{"formula": "a bilayer of MoSSe (Se-Mo-S from the bottom) on MoSSe (S-Mo-Se from the bottom) with its upper layer shifted 1/6 of the cell's long diagonal from AbA AbA stacking", "case": "under a vertical pressure of 8 GPa, sites lettered from the bottom, anions in capitals, AbA BcB is at 1/3", "xc": "r2SCAN+rVV10", "remark": "not checked against measurements", "ΔH relative to AbA BcB [meV per unit cell]": 179.19, "distance from the top atomic plane of the lower layer to the bottom atomic plane of the upper layer [angstrom]": 3.061, "electrostatic potential difference (vacuum above minus vacuum below) [mV]": -21.9}